OFR2 run on L12 VRh₃, lanthanum-for-vanadium substitution, 1 in 8 finished: electronic DOS in a window of about ±0.4 eV centered on the Fermi energy = 0.762 states/eV per atom
GGA-PBEsol run on ordered In₀.₈₇₅Al₀.₁₂₅As (space group Pmm2), neutral aluminum-on-indium antisite defect (site 2 of 5), 32-atom cell, from the pure elements (remark: doubtful: it includes the strain energy of another functional's geometry) finished: formation energy = -0.4 eV